Simulation summary

Crystal  Case  Theory  Remark  Reactive adsorption energy from the gas (negative if exothermic) [eV]
SiCl4 adsorbed on bare Si(111), with adatoms and rest atoms (2×2)  coverage 0.65 per nm², reacted: split into SiCl3 (on Si) and Cl (on Si), 1 Si-Cl bond opened  RPBE-D3//r2SCAN+rVV10  the same calculation in r2SCAN+rVV10 missed its lab check; other products may be lower  -2.15
bis(N,N'-diisopropylacetamidinato)manganese adsorbed on α-cristobalite SiO2(101) with 4.9 single silanols per nm²  coverage 0.61 per nm², reacted: MnC16H36N4 (with H2 from the surface, on O), 2 Mn-N bonds opened  r2SCAN+rVV10  this method missed its lab check; other products may be lower  -3.39
adsorbed F2 on a fluorinated monoclinic HfO2 (-111) surface carrying 18.3 F atoms per nm²  coverage 0.76 per nm², reacted: split into 2 × F (on Hf), 1 F-F bond opened  HSE06-D3//r2SCAN+rVV10  not checked against measurements; the surface is metastable, as it has a lower form; other products may be lower  -3.10